Computed values

| compound | space group | system | method | remark | result |
|---|---|---|---|---|---|
| CaCoF4 | I41/a | - | PBEsol+DMFT | - | largest paramagnetic-state d-shell local moment at long times 2.936 μB; highest instantaneous on-site magnetic moment of the d electrons 2.947 μB |
| Ba2Pt3PdGa4 | C222 | substitutional germanium impurity at the gallium site (site 3 of 3), 1 in 12 | HSE06 | - | DOS near EF (about ±0.4 eV) 0.425 states/eV per atom |
| Zr3NbN3 | Cmcm | (001) surface plane, 6.9 Å film | HSE06 | - | work function φ 2.90 eV |
| Bi2SSe2 | - | neutral selenium vacancy defect (3-fold site) in a sheet, 35-atom cell | HSE06 | doubtful | ionization energy 5.98 eV |
| CoAl2 | P4/mmm | neutral aluminum vacancy defect, 24-atom cell, Al-rich | r²SCAN+rVV10 | - | defect formation enthalpy ΔHf 2.35 eV |
| SrLa2Ni9 | R-3m | neutral strontium-on-lanthanum antisite, 36-atom cell | HSE06 | doubtful | total spin magnetic moment of the cell 10.02 μB |
| BaCuSn2 | Cmcm | (001) surface plane, 6.9 Å film | r2SCAN | - | average nearest-neighbour interatomic distance 2.876 Å; distance between the top and bottom atomic planes of the slab 5.054 Å; min. internuclear distance 2.630 Å |
| Ag2Zn2Sn | P4/mbm | (100) surface, 11.8 Å film | HSE06 | doubtful: it includes the strain energy of another functional's geometry | surface energy σ 0.48 J/m^2 |
| Ti2Sn | Cmcm | (001) surface plane, 8.9 Å film | BEEF-vdW | doubtful: it includes the strain energy of another functional's geometry | surface energy σ 1.60 J/m^2 |
| Ti10Al3Sb3 | P-62m | substitutional arsenic impurity at the antimony site, 1 in 6 | PET-MAD-S 1.6 (machine-learned potential) | - | substitution energy -1.06 eV |
| Ca3Pd9B2Ge | P-3m1 | substitutional aluminum impurity at the boron site, 1 in 4 | r²SCAN+SOC | - | DOS near EF (about ±0.4 eV) 0.318 states/eV per atom |
| CsClF6 | R-3m | (11-20) surface plane, 11.4 Å film | r2SCAN | - | ionization energy 8.04 eV |